Simulation summary

Calculations on a Fe_{i} center in sphalerite ZnTe with r2SCAN+rVV10 with HSE06 band edges (remark: a lower state may be missing; the guest may have taken a host atom's site) yield a zero phonon line (hole capture at charge 0) of 1.56 eV, a relaxation energy (hole capture at charge 0) of 0.45 eV and an emission width at 300 K (hole capture at charge 0) of 0.36 eV.
Calculations on K on B's site in cubic BAs [F-43m] with DD-RSH-CAM (remark: not converged with the cell's size) yield a zero phonon line (hole capture at charge -1) of 0.93 eV.
With r2SCAN with HSE06 band edges, we obtain for a C_{i} center in ordered AlSb0.125As0.875 [F-43m] (alloy with an ordered atomic arrangement) (remark: a lower state may be missing) a zero phonon line (electron capture at charge +1) of 1.30 eV, a relaxation energy (electron capture at charge +1) of 0.38 eV, a mean phonon energy (electron capture at charge +1) of 26 meV, a lower bound on the Huang Rhys factor (electron capture at charge +1) of 14.9, a classical barrier to nonradiative capture (electron capture at charge +1) of 0.55 eV and an emission width at 300 K (electron capture at charge +1) of 0.34 eV.
Calculations on Bi on Cd's site in zinc-blende CdTe [F-43m] with DD-RSH-CAM yield a zero phonon line (hole capture at charge 0) of 1.68 eV, a relaxation energy (hole capture at charge 0) of 0.62 eV, a mean phonon energy (hole capture at charge 0) of 9 meV, a lower bound on the Huang Rhys factor (hole capture at charge 0) of 73.1, a classical barrier to nonradiative capture (hole capture at charge 0) of 0.45 eV and an emission peak if radiative (hole capture at charge 0) of 1.06 eV.
Calculations on a Ni_{i} center in ordered GeSe0.25S0.75 [P-1] (alloy with an ordered atomic arrangement) with r2SCAN+rVV10 with HSE06 band edges (remark: a lower state may be missing) yield a zero phonon line (hole capture at charge -2) of 1.04 eV, a relaxation energy (hole capture at charge -2) of 0.27 eV and an emission width at 300 K (hole capture at charge -2) of 0.29 eV.
With r2SCAN with HSE06 band edges, we obtain for a Bi_{Ge} center in alpha-quartz GeO2 (remark: this method missed its lab check on levels) a zero phonon line (hole capture at charge -1) of 3.05 eV.
With HSE, we obtain for a Bi_{In} center in ordered In0.25Al0.75As [P-43m] (alloy with an ordered atomic arrangement) a zero phonon line (electron capture at charge +1) of 1.12 eV, a relaxation energy (electron capture at charge +1) of 0.13 eV, a mean phonon energy (electron capture at charge +1) of 34 meV, a lower bound on the Huang Rhys factor (electron capture at charge +1) of 4.0, a classical barrier to nonradiative capture (electron capture at charge +1) of 1.83 eV and an emission peak if radiative (electron capture at charge +1) of 0.99 eV.
With DD-RSH-CAM, we obtain for a Br_{F} center in rhombohedral YOF (remark: a charge may not be stable) a zero phonon line (electron capture at charge +1) of 6.29 eV, a relaxation energy (electron capture at charge +1) of 1.80 eV, a mean phonon energy (electron capture at charge +1) of 41 meV, a lower bound on the Huang Rhys factor (electron capture at charge +1) of 43.7, a classical barrier to nonradiative capture (electron capture at charge +1) of 2.81 eV and an emission peak if radiative (electron capture at charge +1) of 4.49 eV.
Calculations on a Ti_{Zn} center in Zn2SnO4 (zinc tin oxide) [P4122] (at the 4a Wyckoff position with 6 O nearest neighbours, average distance 2.13 Å) with HSE (remark: this method missed its lab check on levels) yield a zero phonon line (hole capture at charge +1) of 2.78 eV, a relaxation energy (hole capture at charge +1) of 1.10 eV, a mean phonon energy (hole capture at charge +1) of 69 meV, a lower bound on the Huang Rhys factor (hole capture at charge +1) of 16.0, a classical barrier to nonradiative capture (hole capture at charge +1) of 0.64 eV and an emission peak if radiative (hole capture at charge +1) of 1.68 eV.
With DD-RSH-CAM, we obtain for a Mn_{i} center in tetragonal perovskite PbTiO3 (remark: a lower state may be missing; this method missed its lab check on levels) a zero phonon line (hole capture at charge +2) of 2.60 eV, a relaxation energy (hole capture at charge +2) of 0.62 eV, a mean phonon energy (hole capture at charge +2) of 49 meV, a lower bound on the Huang Rhys factor (hole capture at charge +2) of 12.6, a classical barrier to nonradiative capture (hole capture at charge +2) of 1.58 eV and an emission peak if radiative (hole capture at charge +2) of 1.98 eV.
Calculations on interstitial Pd in zinc-blende BP [F-43m] with DD-RSH-CAM (remark: a lower state may be missing; this method missed its lab check on levels) yield a zero phonon line (electron capture at charge +1) of 1.75 eV.
Calculations on a C_{i} center in luzonite-type Ga0.75Al0.25As (alloy with an ordered atomic arrangement) with DD-RSH-CAM (remark: a lower state may be missing; this method missed its lab check on levels) yield a zero phonon line (hole capture at charge -1) of 1.09 eV, a relaxation energy (hole capture at charge -1) of 0.35 eV, a mean phonon energy (hole capture at charge -1) of 38 meV, a lower bound on the Huang Rhys factor (hole capture at charge -1) of 9.4, a classical barrier to nonradiative capture (hole capture at charge -1) of 0.38 eV and an emission peak if radiative (hole capture at charge -1) of 0.73 eV.
Calculations on Ca on Al's site in GaAl7N8 [Cm] (an ordered alloy, on the 2a site with 4 N neighbours at a mean 1.90 Å) with DD-RSH-CAM (remark: a lower state may be missing; this method missed its lab check on levels) yield a zero phonon line (electron capture at charge 0) of 4.39 eV, a relaxation energy (electron capture at charge 0) of 0.84 eV, a mean phonon energy (electron capture at charge 0) of 75 meV, a lower bound on the Huang Rhys factor (electron capture at charge 0) of 11.2, a classical barrier to nonradiative capture (electron capture at charge 0) of 3.78 eV and an emission peak if radiative (electron capture at charge 0) of 3.55 eV.
Calculations on Zr on Al's site in InAl3P4 [P-43m] (an ordered alloy) with r2SCAN with HSE06 band edges + a polaron self-interaction correction (remark: this method missed its lab check on levels) yield a zero phonon line (hole capture at charge 0) of 1.58 eV, a relaxation energy (hole capture at charge 0) of 0.13 eV and an emission width at 300 K (hole capture at charge 0) of 0.20 eV.
Calculations on a Zr_{Al} center in ordered Ga0.25Al0.75P [P-43m] (alloy with an ordered atomic arrangement) with DD-RSH-CAM (remark: this method missed its lab check on levels) yield a zero phonon line (hole capture at charge 0) of 1.72 eV, a relaxation energy (hole capture at charge 0) of 0.12 eV, an emission peak if radiative (hole capture at charge 0) of 1.59 eV and an emission width at 300 K (hole capture at charge 0) of 0.19 eV.
Calculations on Ir on Ga's site in zinc-blende GaP [F-43m] with r2SCAN with HSE06 band edges yield a zero phonon line (hole capture at charge -1) of 1.36 eV, a relaxation energy (hole capture at charge -1) of 0.14 eV, a mean phonon energy (hole capture at charge -1) of 32 meV, a lower bound on the Huang Rhys factor (hole capture at charge -1) of 4.6, a classical barrier to nonradiative capture (hole capture at charge -1) of 2.53 eV and an emission width at 300 K (hole capture at charge -1) of 0.22 eV.